LDA+U gives a free-standing 2D crystal of FePb2C6N6 (space group P-3) (1-layer) (remark: doubtful) an E_vac − E_VBM of 5.46 eV.

PET-MAD-S 1.6 (machine-learned potential) gives Al_Ge in A15 Cr3Ge (sublattice concentration 1/8) a ΔE_sub of -0.04 eV.

r2SCAN predicts that neutral N_i in barium gold silver phosphide (Ba8Au2AgP) (space group P2/m) (24-atom host supercell, chemical potentials taken from the elemental phases) (remark: doubtful: it includes the strain energy of another functional's geometry) has a defect formation enthalpy ΔH_f of -0.96 eV.

GAM predicts that a (11-20) slab of strontium nickel copper silicide (SrNiCuSi) (space group P-6m2) (4.0 Å thin film) has a work function Φ of 3.20 eV.